Compound & Space group & Case & Method & Remark & Result \\
\hline
Li1 Na1 Ra1 Se4 Sn1 & I-4 & - & DFT (PBEsol) & - & v_L (polycrystal) 3.174 km s⁻¹; transverse elastic wave velocity in the polycrystal 1.706 km s⁻¹; Debye characteristic temperature from elastic data 185.8 K \\
Ga2 Pd1 Y1 Zn1 & I-4m2 & - & DFT-LDA & - & average volume per atom 17.2 Å³ per atom \\
Zr5TiSn2 & I4/mmm & +4.5% shear strain between [001] and [110] & DFT (r2SCAN) & - & theoretical band gap E_g 0.00 eV \\
Ag2 Cl6 Rb1 Y1 & R-3 & - & hybrid DFT (HSE06) & doubtful & m_h* (harmonic average over directions) 2.981 m₀ \\
ordered PbS0.5Se0.5 & C2/m & (001) in-plane biaxial strain of -2% & DFT (r2SCAN) & - & average volume per atom 27.3 Å³ per atom \\
Cd2MnI5Cl & Cm & +3% uniaxial strain along [100] & DFT (r2SCAN) & - & maximum atom-resolved spin moment 4.538 μB \\
ordered Al0.5Ga0.5P0.5As0.25Sb0.25 & Pmm2 & - & PBEsol+D3(BJ)-ATM+SOC & doubtful & electron effective mass 0.28 m₀ \\
Cu1 Ti1 Zn1 & P4mm & - & PET-OMat-S (machine-learned potential) & without LO-TO splitting & highest optical phonon frequency at Γ 224 cm-1 \\
ordered Ga0.5Al0.5N & P-4m2 & - & hybrid DFT (HSE06) & - & average volume per atom 10.9 Å³ per atom \\
MgY2F8 & C2/m & +3% uniaxial strain along [010] & r2SCAN+D3(BJ)-ATM & - & theoretical band gap E_g 8.14 eV \\
Cd1 F6 Pb1 & R-3 & ε_biax = +3% in the (0001) plane, all other strains zero & DD-RSH-CAM & - & theoretical minimum vertical band gap 7.559 eV \\
ordered In0.75Al0.25As & P3m1 & - & DD-RSH-CAM & - & theoretical minimum vertical band gap 0.856 eV \\